Simulation summary

PET-OMAD-S (machine-learned potential) run on Li2ZrSe3 in C2/m finished: elastic-constant Debye temperature TD = 282.5 K
GGA-PBEsol run on BaCdCu2P2 in P-3m1 (remark: without LO-TO splitting) finished: highest Γ-point phonon frequency = 258 cm-1
HSE run on Zn6SeO5 in P31m (remark: doubtful: it includes the strain energy of another functional's geometry) finished: E_mix (ref. ZnO and ZnSe, both P63mc) = 69.44 meV/atom
GGA-PBEsol run on Cd2Mn2SeTe3 in P3m1, on the lattice of Cd2Zn2SeTe3 finished: theoretical band gap = 0.0 eV
HSE run on La5LuBi2O6 in Cm finished: E_f = -2.9 eV per atom
GGA-PBEsol run on ruthenium (Ru) in R-3m finished: theoretical band gap = 0.0 eV; vs experimental value: Ru (hexagonal, P63/mmc): band gap = 0 eV (a metal, no gap)
MS1 run on Si4CGe3 in Amm2 (remark: doubtful: it includes the strain energy of another functional's geometry) finished: E_f = 0.3 eV per atom
mBEEF run on hcp indium in P63/mmc finished: near-Fermi-level density of states (DOS, window half-width ≈ 0.4 eV) = 0.453 states/eV per atom